(101) surface of α-cristobalite SiO₂ with 4.9 Q³ silanols/nm², band of the Si-O stretch of O bonded to Hf and Si (mixed with the Hf-O stretch of O bonded to Hf and Si; one mode per cell) at the reacting site before the step O-HfBr3* + H → O-HfBr2* + HBr (earlier: HfBr4 binds at O-H and loses Br as HBr), 1.6 nm² cell by rev-vdW-DF2 (remark: such values missed their lab check in r2SCAN+rVV10) => harmonic frequency ω 993 1/cm
OH-terminated monoclinic HfO₂(001) (7.6 bridging OH nm⁻²), band of the O-H stretch of weakly hydrogen-bonded OH bonded to two Hf (the higher in wavenumber of 2 such; one mode per cell) at the reacting site after the step O-H* + (O)2HfCl2* → (O)3HfCl* + HCl (earlier: HfCl4 binds at O-H and loses Cl as HCl, then the grafted group loses Cl as HCl to another O-H; one surface proton had also moved), 1.1 nm² cell by PBEsol (remark: such values missed their lab check in r2SCAN+rVV10; the product may have lower forms) => harmonic frequency ω 3607 1/cm